r2SCAN with HSE06's shift run on amorphous SiO2-La2O3-TiO2-ZrO2 (12.1 mol% TiO2, 9.9 mol% La2O3 and 6.6 mol% ZrO2, balance SiO2) (remark: a learned potential made the glass) finished: theoretical Tauc band gap = 4.62 eV, real part of the refractive index at 633 nm = 1.706
r2SCAN with HSE06's shift run on amorphous Si38Y37Al25 oxide (remark: a learned potential made the glass) finished: theoretical Tauc band gap = 6.34 eV, real part of the refractive index at 633 nm = 1.728
r2SCAN with HSE06's shift run on amorphous SiO2-Ta2O5-HfO2-ZrO2 (23.9 mol% HfO2, 13.6 mol% Ta2O5 and 5.7 mol% ZrO2, balance SiO2) (remark: a learned potential made the glass) finished: theoretical Tauc band gap = 5.35 eV, real part of the refractive index at 633 nm = 1.750
r2SCAN with HSE06's shift run on amorphous SiO1.85N0.1 (remark: a learned potential made the glass) finished: theoretical Tauc band gap = 7.10 eV, real part of the refractive index at 633 nm = 1.503
r2SCAN with HSE06's shift run on amorphous Zr68La32 oxide (remark: a learned potential made the glass) finished: theoretical Tauc band gap = 5.19 eV, real part of the refractive index at 633 nm = 2.140
r2SCAN with HSE06's shift run on amorphous Si0.57Al0.43O0.65N0.76 (remark: a learned potential made the glass) finished: theoretical Tauc band gap = 5.02 eV, real part of the refractive index at 633 nm = 1.839
r2SCAN with HSE06's shift run on amorphous Bi2O3-PbO (48.5 mol% PbO, balance Bi2O3) (remark: a learned potential made the glass) finished: theoretical Tauc band gap = 2.82 eV, real part of the refractive index at 633 nm = 2.328
r2SCAN with HSE06's shift run on amorphous B65Al35 oxynitride with 24% N (remark: a learned potential made the glass) finished: theoretical Tauc band gap = 5.16 eV, real part of the refractive index at 633 nm = 1.659
r2SCAN with HSE06's shift run on amorphous Si95Y5 oxynitride with 37% N (remark: a learned potential made the glass) finished: theoretical Tauc band gap = 5.13 eV, real part of the refractive index at 633 nm = 1.733
r2SCAN with HSE06's shift run on amorphous Al40Si40Y20 oxynitride with 50% N (remark: a learned potential made the glass) finished: theoretical Tauc band gap = 4.60 eV, real part of the refractive index at 633 nm = 1.944
r2SCAN with HSE06's shift run on amorphous Al2O3-HfO2-ZrO2 (35.4 mol% ZrO2 and 22 mol% Al2O3, balance HfO2) (remark: a learned potential made the glass) finished: theoretical Tauc band gap = 5.38 eV, real part of the refractive index at 633 nm = 2.001
r2SCAN with HSE06's shift run on amorphous Al2O3-GeO2-Y2O3 (42.5 mol% GeO2 and 7.1 mol% Y2O3, balance Al2O3) (remark: a learned potential made the glass) finished: theoretical Tauc band gap = 4.84 eV, real part of the refractive index at 633 nm = 1.741
r2SCAN with HSE06's shift run on amorphous Ge15Se50Te35 (remark: a learned potential made the glass; this method failed a lab check: Tauc gap, between like materials) finished: theoretical Tauc band gap = 1.06 eV
r2SCAN with HSE06's shift run on amorphous SnO2-GeO2-WO3 (30 mol% GeO2 and 20 mol% WO3, balance SnO2) (remark: a learned potential made the glass) finished: theoretical Tauc band gap = 3.62 eV, real part of the refractive index at 633 nm = 1.881
r2SCAN with HSE06's shift run on amorphous Nb2O5-ZrO2-HfO2 (33.3 mol% Nb2O5 and 6.7 mol% HfO2, balance ZrO2) (remark: a learned potential made the glass) finished: theoretical Tauc band gap = 4.36 eV, real part of the refractive index at 633 nm = 2.222
r2SCAN with HSE06's shift run on amorphous ZrO2-La2O3-TiO2 (28.6 mol% TiO2 and 14.3 mol% La2O3, balance ZrO2) (remark: a learned potential made the glass) finished: theoretical Tauc band gap = 4.47 eV, real part of the refractive index at 633 nm = 2.199
r2SCAN with HSE06's shift run on amorphous Al2O3-SiO2-Y2O3 (34.6 mol% Al2O3 and 19.2 mol% Y2O3, balance SiO2) (remark: a learned potential made the glass) finished: theoretical Tauc band gap = 6.31 eV, real part of the refractive index at 633 nm = 1.690
r2SCAN with HSE06's shift run on amorphous S47Sb28Ge20Te5 (remark: a learned potential made the glass; this method failed a lab check: Tauc gap, between like materials) finished: theoretical Tauc band gap = 1.04 eV
r2SCAN with HSE06's shift run on amorphous As50Te33Ga17 (remark: a learned potential made the glass; this method failed a lab check: Tauc gap, between like materials) finished: theoretical Tauc band gap = 0.814 eV
r2SCAN with HSE06's shift run on amorphous Hf66Ti29Zr5 oxide (remark: a learned potential made the glass) finished: theoretical Tauc band gap = 4.36 eV, real part of the refractive index at 633 nm = 2.178
r2SCAN with HSE06's shift run on amorphous Ge90Ba10 oxide (remark: a learned potential made the glass) finished: theoretical Tauc band gap = 4.61 eV, real part of the refractive index at 633 nm = 1.677
r2SCAN with HSE06's shift run on amorphous S44Se37As19 (remark: a learned potential made the glass; this method failed a lab check: Tauc gap, between like materials) finished: theoretical Tauc band gap = 1.81 eV
r2SCAN with HSE06's shift run on amorphous Se47Sb35Te10Ge8 (remark: a learned potential made the glass; this method failed a lab check: Tauc gap, between like materials) finished: theoretical Tauc band gap = 1.01 eV
r2SCAN with HSE06's shift run on amorphous Ge47Te43S10 (remark: a learned potential made the glass; this method failed a lab check: Tauc gap, between like materials) finished: theoretical Tauc band gap = 0.286 eV